Calculated properties

Calculations on V_Ge near the SiO2/Si0.75Ge0.25(001) interface with Si0.75Ge0.25 coherently strained to Si (at a depth of 7.7 Å in the Si0.75Ge0.25 from interface 1, with 1 Ge + 3 Si as nearest neighbors) with DFT-r2SCAN (remark: one site in one model; one charge is only metastable; the same calculation in HSE06 missed its lab check) yield a thermodynamic charge transition level ε(+1/0) referenced to the Si0.75Ge0.25 valence band maximum of -0.15 eV.